r2SCAN meta-GGA predicts that tetragonal CoRu<sub>3</sub>W<sub>4</sub> in #139 has a cell volume per atom of 14 Å3/atom. DFT-LDA predicts that tetragonal PdPt<sub>2</sub>Ni<sub>2</sub>Ru in #123 (under biaxial strain of +2% in the (001) plane, other dimensions fixed) has a net magnetization of 0.2 μB per atom. GAM predicts that monoclinic GaIn<sub>4</sub>Sb<sub>2</sub>As<sub>3</sub> in #8 has a cell volume per atom of 33 Å3/atom. BEEF-vdW gives tetragonal CoPt<sub>4</sub>CrP in #123 (remark: doubtful) a cell volume per atom of 15 Å3/atom. OFR2 predicts that tetragonal Ti<sub>3</sub>Ta in #139 has a cell volume per atom of 17 Å3/atom. rev-vdW-DF2 gives rhombohedral In<sub>2</sub>BaO<sub>4</sub> in #166 (+1.8% shear deformation between [1-100] and [11-20]) an effective mass of electrons of 0.37 m0. HSEsol gives monoclinic Pd<sub>3</sub>Fe<sub>8</sub>Co in #10 a mean density of states in a window of roughly ±0.4 eV centred on E<sub>F</sub> of 0.322 states/eV per atom, a spin polarization P close to the Fermi level of -36.43 % and a highest spin magnetic moment among all atomic sites of 3.446 μ_B. r2SCAN+rVV10 gives tetragonal Rh<sub>5</sub>Ir<sub>3</sub> in #123 a calculated VBM–CBM gap of 0.0 eV.